Simulation summary

Zr2HfBa2O8 in C2/m | PBEsol | G_H 41.46 GPa | E_Hill 110.5 GPa | E_mix (ref. Ba2Hf3O8 and Ba2Zr3O8, both C2/m) -3.662 meV atom⁻¹ | Poisson's ratio (Voigt–Reuss–Hill average) 0.333 | isotropic aggregate V_P 5.246 km s⁻¹ | transverse elastic wave velocity in the polycrystal 2.623 km s⁻¹
Zr3CoSi3 in C2/m, neutral Zr vacancy (8-fold site), 42-atom cell | r2SCAN+SOC | DOS within ~0.4 eV of E_F 0.533 states/eV per atom
Ga2Zn2Hf in Cmcm, (110) facet, 7.6 Å thick | r2SCAN+rVV10+SOC (remark: doubtful: it includes the strain energy of another functional's geometry) | specific surface energy 1.77 J m-2
MgNiP in P4/nmm | PBEsol+DMFT | largest screened d-shell local moment in the paramagnetic phase 0.088 μB | instantaneous d-shell moment (maximum over sites) 0.948 μB | m*/m_band 1.253
NiPtBi2 in P-3m1, (11-20) surface, 8.5 Å film | HSE06 | calculated electronic band gap 0.00 eV
Ti4CP2N in P-3m1, (11-20) surface, 6.3 Å film | r2SCAN | E_vac − E_F 4.16 eV
Y6Ni6AlGa2 in Immm | PBEsol | mean atomic volume 17.9 Å^3/atom
UB2O6, Be substituting for B in a sheet, 1 in 6 | N12 | ionization energy 7.98 eV